First-principles data

| Compound | Symmetry | Case | Functional | Remark | Result | observed |
|---|---|---|---|---|---|---|
| KLiNb2O6 | R32 | at 12 GPa | HSE06@PBE | - | theoretical smallest direct gap 4.054 eV | - |
| Si7C6Ge | R3m | - | LDA | doubtful: it includes the strain energy of another functional's geometry | formation energy -0.08 eV/atom | - |
| SnPtS₂Se₂ | P3m1, trigonal | - | LDA | doubtful: the gap is so narrow that the bands may be crossed or inverted | theoretical band gap 0.10 eV | - |
| LaYAl₂O₆ | R32, rhombohedral | -1.2% biaxial strain in the (0001) plane | MACE-MPA-0 (machine-learned potential) | - | volume 10.6 Å³/atom | - |
| BaCaNb₂O₆ | P4/mmm, tetragonal | -4.5% biaxial strain in the (001) plane | PBE | - | theoretical band gap 0.00 eV | - |
| InSeBr | Pnma, orthorhombic | - | MS2 | doubtful: it includes the strain energy of another functional's geometry | formation energy -0.66 eV/atom | - |
| LaCo₃Sn₇ | R-3c, rhombohedral | - | PBE | - | volume 21.0 Å³/atom | - |
| O3-type NaCoO₂ | - | at 15 GPa | LDA (VWN) | doubtful | electron effective mass 1.10 m_e | - |
| SnSb₂Te₄ | - | 2D sheet, +2.4% biaxial strain in its plane | r2SCAN | - | ionization potential 5.24 eV | - |
| CuAu-ordered GaAlAs2 | P-4m2 | - | HSE06 | - | theoretical band gap 1.54 eV | - |
| SiSn | F-43m, cubic | - | optB88-vdW | - | longitudinal speed of sound in a polycrystal 4.859 km/s; transverse speed of sound in a polycrystal 2.949 km/s; elastic Debye temperature 318.3 K | - |
| Ti₅RuAlC₃ | R3m, rhombohedral | +3% uniaxial strain along [0001], other dimensions held | PBE | - | density of states within about 0.2 eV of the Fermi level 0.476 states/eV per atom; energy relative to the unstrained cell 11.32 meV/atom; uniaxial stress, positive in tension 8.852 GPa | - |
| PdNi | C2/m | - | PBE | - | density of states within about 0.2 eV of the Fermi level 1.554 states/eV per atom; mean Fermi velocity 2.298 10⁵ m/s; spin polarisation near the Fermi level -78.30 %; largest spin moment on one atom 0.807 μB | - |
| Li₂MgZrO₄ | I-4m2, tetragonal | +1.6% uniaxial strain along [001] | r2SCAN | without LO-TO splitting | highest zone-center phonon 548 cm-1 | - |
| BaSrTi₂O₆ | Fm-3m, cubic | - | PET-OMat-S (machine-learned potential) | - | volume 12.7 Å³/atom | - |
| GeBi₃InTe₇ | P3m1, trigonal | at 3 GPa | rVV10 | - | lattice constant a 4.347 Å; lattice constant c 23.30 Å; density 7.435 g/cm³; mean distance to the nearest neighbour 3.043 Å; shortest distance from Ge to its first shell of neighbours 2.987 Å; longest distance from Ge to its first shell of neighbours 3.011 Å | - |
| MgMnGe | P4/nmm, tetragonal | -2.25% uniaxial strain along [001], other dimensions held | LAK | - | magnetic moment 1.09 μB/atom | - |
| α-quartz SiO2 | P3221 | +2% uniaxial strain along [11-20] | PBE | - | electron effective mass 0.58 m_e | SiO2 (amorphous): electron mass 0.5 m_e (film, tunnelling effective mass, thermally grown thin oxide, Fowler-Nordheim tunnelling) |
| HfZrS4 | P2/m | - | PBE+D3(BJ) | - | lattice constant a 5.743 Å; lattice constant b 3.622 Å; lattice constant c 6.269 Å; density 5.068 g/cm³; mean distance to the nearest neighbour 2.543 Å; β of the conventional cell 90.02 ° | - |
| ZrTiH₂ | Pm, monoclinic | +1.5% biaxial strain in the (001) plane | PBE | - | lattice constant a 5.808 Å; lattice constant b 3.171 Å; lattice constant c 7.727 Å; density 4.960 g/cm³; mean distance to the nearest neighbour 1.935 Å; shortest distance from Zr to its first shell of neighbours 2.023 Å | - |
| Mg2Cd6S3Se5 | Cm | -1% biaxial strain in the (001) plane | MACE-MPA-0 (machine-learned potential) | - | volume 27.7 Å³/atom | - |
| Nb4C3Hf | P63/mmc | - | revPBE | - | density of states within about 0.4 eV of the Fermi level 0.554 states/eV per atom | - |
| Na₂Cu₂TeO₆ | C2/m, monoclinic | +1.5% uniaxial strain along [001] | PBEsol | - | longest distance from Cu to its first shell of neighbours 1.980 Å; mean transverse strain -0.194 % | - |
| Bi2FeAlO6 | C2/m | - | PBEsol | - | lattice constant a 5.473 Å; lattice constant b 5.307 Å; lattice constant c 7.598 Å; density 8.981 g/cm³; mean distance to the nearest neighbour 1.967 Å; β of the conventional cell 90.34 ° | - |